| formula | space group | system | theory | result |
|---|---|---|---|---|
| V-Pt-Ag compound VPt5Ag2 | I4/mmm, tetragonal | - | PBEsol+DMFT | highest long-lived on-site d-electron moment in the paramagnetic (PM) phase 0.609 μ_B; maximum instantaneous local moment of a d shell 1.932 μ_B; QP mass enhancement 1.196 |
| La-Fe-In compound La3FeIn | Pm-3m, cubic | - | PBEsol+DMFT | highest long-lived on-site d-electron moment in the paramagnetic (PM) phase 0.239 μ_B; maximum instantaneous local moment of a d shell 1.690 μ_B; QP mass enhancement 1.137 |
| vanadium tungsten silicide V2WSi6 | C222, orthorhombic | uniaxially strained by -2% along [001] | PBEsol+DMFT | highest long-lived on-site d-electron moment in the paramagnetic (PM) phase 0.214 μ_B; maximum instantaneous local moment of a d shell 1.824 μ_B; QP mass enhancement 1.182 |
| titanium indium germanide Ti2InGe | P4/mmm, tetragonal | - | PBEsol+DMFT | highest long-lived on-site d-electron moment in the paramagnetic (PM) phase 0.156 μ_B; maximum instantaneous local moment of a d shell 1.632 μ_B; QP mass enhancement 1.223 |
| Mn-Ni-In compound MnNi6In | P4/mmm, tetragonal | lattice parameters set to MnPd6In values | PBEsol+DMFT | highest long-lived on-site d-electron moment in the paramagnetic (PM) phase 3.843 μ_B; maximum instantaneous local moment of a d shell 3.945 μ_B |
| Mn-Ir-Co compound Mn4Ir2Co | R-3m, rhombohedral | lattice parameters set to Ti4Ir2Co values | PBEsol+DMFT | highest long-lived on-site d-electron moment in the paramagnetic (PM) phase 4.027 μ_B; maximum instantaneous local moment of a d shell 4.125 μ_B |
| VSSe | Cm, monoclinic | - | PBEsol+DMFT | highest long-lived on-site d-electron moment in the paramagnetic (PM) phase 0.525 μ_B; maximum instantaneous local moment of a d shell 1.845 μ_B; QP mass enhancement 1.521 |
| Ir2PtNi | P4/mmm | - | PBEsol+DMFT | highest long-lived on-site d-electron moment in the paramagnetic (PM) phase 0.131 μ_B; maximum instantaneous local moment of a d shell 1.082 μ_B; QP mass enhancement 1.122 |